Computed values

According to HSE06+BSE, r-BN in R3m (at 1.5 GPa) has an E_b^exc of the direct-exciton ground state of 0.801 eV, an excitation energy of the lowest-lying bright excitonic state of 5.245 eV and a refractive index at λ = 589 nm from the Bethe–Salpeter equation of 2.222. In the lab, BN (hexagonal, P63/mmc) at ambient pressure shows an exciton binding energy of 130 meV. In the lab, BN (phase not stated) at ambient pressure shows a refractive index of 2.117 (at 589 nm, 4-coordinate polymorph).
According to HSE06+BSE, ScBr2I in C2/m (+2.4% biaxial strain in the (001) plane) has an E_b^exc of the direct-exciton ground state of 1.228 eV, an excitation energy of the lowest-lying bright excitonic state of 2.745 eV and a refractive index at λ = 589 nm from the Bethe–Salpeter equation of 2.337.